Simulation summary

Crystal & Space group & System & Method & Remark & Result \\
\hline
triclinic C$_{4}$H$_{5}$NO$_{4}$S & P$\bar{1}$ & -1% biaxial strain in the (100) plane & r2SCAN+D3(BJ) & doubtful & effective mass of electrons 2.98 m0 \\
orthorhombic Zr$_{2}$S$_{3}$Se & Fmm2 & at 8 GPa & r2SCAN+D3(BJ) & - & DOS within ~0.2 eV of E$_{F}$ 0.364 states/eV per atom \\
orthorhombic Zn$_{3}$MgS$_{2}$Se$_{2}$ & Fmm2 & - & HSE & - & atomic volume 22.2 Å^3/atom \\
rhombohedral In$_{4}$GaP$_{4}$Bi & R3m & - & SOGGA11 & - & DOS within ~0.2 eV of E$_{F}$ 0.177 states/eV per atom \\
CN6O & Pnma & +0.75% biaxial strain in the (001) plane & rev-vdW-DF2 & - & calculated direct band gap 3.526 eV \\
HgZn2Cd2STe4 & P1 & P1 order with 50% unlike pairs & HSE & - & mass per unit volume 5.980 g/cm3; mean distance to the closest neighbouring atom 2.594 Å; a-axis lattice constant 7.642 Å; unit-cell parameter b 7.673 Å; c-axis lattice parameter 11.67 Å \\
HfCrN & P4/nmm & +1% uniaxial strain along [001] & GGA-PBEsol & - & DOS within ~0.2 eV of E$_{F}$ 0.521 states/eV per atom; strain energy 1.339 meV atom⁻¹; applied uniaxial stress (σ > 0 for tension) 3.976 GPa \\
orthorhombic SnFeAg$_{2}$S$_{4}$ & Fmm2 & +2% biaxial strain in the (001) plane, other dimensions held & HSEsol & - & max. atomic spin moment m$_{s}$ 3.457 Bohr magnetons \\